{"compound": "TaNb3P8", "space_group": "P1", "system": "+1.2% biaxial strain in the (001) plane", "method": "DFT-HSE06", "calculated energy band gap [eV]": 0.0}
{"compound": "FeGe2F6", "space_group": "P-1", "method": "DFT-HSE06", "calculated energy band gap [eV]": 3.5}
{"compound": "Zr3S4Te2", "space_group": "C2/m", "method": "rVV10", "remark": "without LO-TO splitting", "maximum zone-center phonon frequency (no LO-TO splitting) [1/cm]": 310}
{"compound": "GdHgAsO", "space_group": "P4/nmm", "method": "MACE-MPA-0 (machine-learned potential)", "compression modulus [GPa]": 92}
{"compound": "Co2AgCu3Al2", "space_group": "R3m", "method": "optB88-vdW", "calculated energy band gap [eV]": 0.0}
{"compound": "Nb2Sn3S10", "space_group": "C2/m", "system": "shear strain of +1.5% between the [010] and [100] directions", "method": "rVV10", "reciprocal of the direction-averaged inverse hole effective mass [mₑ]": 1.473, "elastic strain energy [meV atom⁻¹]": -1.792, "shear stress component [GPa]": 0.411}
{"compound": "TiNb3P4", "space_group": "Pmm2", "method": "DFT-HSE06", "mean atomic volume [Å³/atom]": 15}
{"compound": "MnFe8Pd2Ni", "space_group": "Pmm2", "system": "-1.2% uniaxial strain parallel to [001]", "method": "HISS", "net magnetization [μB/atom]": 2.5}
{"compound": "C6H10BrNPbS2", "space_group": "P-1", "method": "rVV10", "polycrystalline shear modulus in the Voigt-Reuss-Hill approximation [GPa]": 6.61, "Young's modulus (Voigt–Reuss–Hill average) [GPa]": 17.17, "νH": 0.298}
{"compound": "TlFeSe2", "space_group": "C2/m", "system": "-2% uniaxial strain parallel to [010]", "method": "MACE-MPA-0 (machine-learned potential)", "remark": "not the ground state", "elastic strain energy [meV atom⁻¹]": 1.152, "uniaxial tensile stress (negative in compression) [GPa]": -0.745}
{"compound": "Na2OsCl6", "space_group": "R-3", "system": "(0001) biaxial strain, ε∥ = -1.5%, ε⊥ = 0", "method": "optPBE-vdW", "net magnetization [μB/atom]": 0.2}
{"compound": "Al4Te3Se3", "space_group": "Cm", "method": "DFT-r2SCAN", "mean atomic volume [Å³/atom]": 31}
{"compound": "Co6Pd5Ni", "space_group": "Immm", "method": "PET-OMat-S (machine-learned potential)", "remark": "doubtful: it relaxed to a cell whose proportions differ from the given one's by over 8%", "compression modulus [GPa]": 158}
{"compound": "InGaN2", "space_group": "R3m", "system": "shear strain of +3.6% between the [11-20] and [1-100] directions", "method": "SevenNet-0+D3(BJ) (machine-learned potential)", "elastic strain energy [meV atom⁻¹]": 3.871, "shear stress component [GPa]": 2.531}
{"compound": "C6H4S4", "space_group": "P2_1/c", "system": "at p = 4.5 GPa", "method": "PET-MAD-S 1.6+D3(BJ) (machine-learned potential)", "remark": "without LO-TO splitting", "maximum zone-center phonon frequency (no LO-TO splitting) [1/cm]": 3268}
{"compound": "TiGeO4", "space_group": "Cmmm", "system": "on the lattice of SnGeO4", "method": "DFT-PBEsol", "compression modulus [GPa]": 150}
{"compound": "AlGa3P2As2", "space_group": "Cm", "method": "DFT-r2SCAN", "average of the 4 shortest interatomic distances from the Al site [angstrom]": 2.406}
{"compound": "S", "space_group": "P3_221", "method": "r2SCAN0", "calculated minimum direct band gap [eV]": 4.372}
{"compound": "HfTiCr4", "space_group": "Pmma", "system": "-4.5% uniaxial strain along [100]", "method": "DFT-r2SCAN", "mean density of states in a window of roughly ±0.4 eV centred on EF [states/eV per atom]": 0.638, "elastic strain energy [meV atom⁻¹]": 18.09, "uniaxial tensile stress (negative in compression) [GPa]": -8.921}
{"compound": "BaPdBiO6", "space_group": "P312", "method": "SevenNet-0 (machine-learned potential)", "remark": "without LO-TO splitting", "maximum zone-center phonon frequency (no LO-TO splitting) [1/cm]": 568}
{"compound": "InAlSb2", "space_group": "R3m", "system": "ε_biax = -1% in the (0001) plane", "method": "DFT (LDA)", "remark": "doubtful: the gap is so narrow that the bands may be inverted", "conduction-band effective mass [mₑ]": 0.02}
{"compound": "Mg5TeSe4", "space_group": "Immm", "system": "ε_biax = -1% in the (100) plane", "method": "DFT-HSE06", "mean atomic volume [Å³/atom]": 21}
{"compound": "LaAgInGa2", "space_group": "Imm2", "method": "BEEF-vdW", "formation energy from the elements [eV atom⁻¹]": -0.4}
{"compound": "LiZrCoSi", "space_group": "F-43m", "method": "RPA@r2SCAN", "remark": "doubtful: it includes the strain energy of another functional's geometry", "formation energy from the elements [eV atom⁻¹]": -0.5}
{"compound": "CaCdMo2O8", "space_group": "I-4", "method": "DFT-PBEsol", "mean atomic volume [Å³/atom]": 13}
{"compound": "In4AlP4Sb", "space_group": "Imm2", "system": "+3% biaxial strain in the (001) plane", "method": "DFT-PBEsol", "calculated minimum direct band gap [eV]": 0.285}
{"compound": "Zr3TaAu8", "space_group": "Immm", "system": "using the TaNb3Au8 cell parameters", "method": "DFT-PBEsol", "mean density of states in a window of roughly ±0.4 eV centred on EF [states/eV per atom]": 0.400}
{"compound": "Zr2W2N3", "space_group": "C2/m", "method": "BLYP", "mean density of states in a window of roughly ±0.2 eV centred on EF [states/eV per atom]": 0.258}
{"compound": "CdCuTiSe4", "space_group": "I-4", "method": "DFT (LDA)", "mean atomic volume [Å³/atom]": 23}
{"compound": "MgMn2Sn2O5", "space_group": "Cm", "method": "DFT-HSE06", "remark": "not the ground state", "calculated energy band gap [eV]": 1.4}
{"compound": "Sn4SbAs2", "space_group": "Fmm2", "method": "BEEF-vdW", "calculated energy band gap [eV]": 0.0}
{"compound": "Hf6ZrTiO2", "space_group": "P4/mmm", "method": "DFT-r2SCAN", "mean density of states in a window of roughly ±0.2 eV centred on EF [states/eV per atom]": 0.692}